Computed values

Formula; Symmetry; Method; c-axis hole mass m_h,c [m0]; a-axis hole mass m_h,a [m0]; b-axis hole effective mass [m0]
orthorhombic Sr2C3; No. 43; DFT-r2SCAN; 0.58; 1.8; 2.1